First-principles data

Q: What does PBE+D3 give for alpha-SnO [P4/nmm] (-3.6% biaxial strain in the (001) plane, other dimensions held)?
A: The electronic DOS in a window of about ±0.2 eV centered on the Fermi energy is 0.070 states/eV per atom, the total energy per atom referenced to zero strain is 26.11 meV atom⁻¹ and the half-trace of the in-plane stress tensor (compression negative) is -6.698 GPa.

Q: What does LDA give for Pt2GeSi [P21]?
A: The electronic DOS in a window of about ±0.2 eV centered on the Fermi energy is 0.231 states/eV per atom.

Q: What does GGA-PBEsol give for cubic Li$_{2}$MgPb [Fm-3m, No. 225]?
A: The electronic DOS in a window of about ±0.2 eV centered on the Fermi energy is 0.247 states/eV per atom and the mean Fermi velocity ⟨v$_{F}$⟩ is 8.490 10⁵ m/s.

Task: estimate the TPSS result for MnFe3 [C2/m] (+1.5% uniaxial strain along [100]).
Answer: electronic DOS in a window of about ±0.2 eV centered on the Fermi energy 1.636 states/eV per atom and mean Fermi velocity ⟨v$_{F}$⟩ 2.916 10⁵ m/s

Task: estimate the r²SCAN result for Ta3Nb2C5 [C2/m] (-1% uniaxial strain along [010]).
Answer: electronic DOS in a window of about ±0.2 eV centered on the Fermi energy 0.317 states/eV per atom, total energy per atom referenced to zero strain 1.941 meV atom⁻¹ and axial stress under uniaxial loading (tensile positive) -5.427 GPa

Q: What does RPBE+D3 give for CdCuO2 [P3m1] (+2.4% uniaxial strain along [0001], other dimensions held)?
A: The electronic DOS in a window of about ±0.2 eV centered on the Fermi energy is 0.612 states/eV per atom, the spin polarization ratio near the Fermi energy is -39.34 % and the highest spin moment of any atom is 0.509 μ_B.

Task: estimate the r²SCAN result for monoclinic C$_{4}$Ta$_{2}$TiV [C2/m, No. 12].
Answer: electronic DOS in a window of about ±0.2 eV centered on the Fermi energy 0.400 states/eV per atom

Q: What does optB88-vdW give for trigonal CGe$_{2}$Si$_{3}$ [P3m1, No. 156] (+3% biaxial strain in the (0001) plane, other dimensions held)?
A: The electronic DOS in a window of about ±0.2 eV centered on the Fermi energy is 0.082 states/eV per atom.

Q: What does GGA-PBEsol give for CoPdNi2Ge4 [Pm]?
A: The electronic DOS in a window of about ±0.2 eV centered on the Fermi energy is 0.332 states/eV per atom.

Task: estimate the r²SCAN result for Ru2Ge3 [P-3m1].
Answer: electronic DOS in a window of about ±0.2 eV centered on the Fermi energy 0.489 states/eV per atom

Q: What does GGA-PBEsol give for a 2D sheet of NiSb$_{2}$Te$_{4}$ (+1% biaxial strain in its plane)?
A: The electronic DOS in a window of about ±0.2 eV centered on the Fermi energy is 0.833 states/eV per atom.

Q: What does GGA-PBEsol give for orthorhombic Ir$_{2}$PdPt$_{3}$Si$_{3}$ [Amm2, No. 38] (on the lattice of Co2Pt3PdSi3)?
A: The electronic DOS in a window of about ±0.2 eV centered on the Fermi energy is 0.487 states/eV per atom.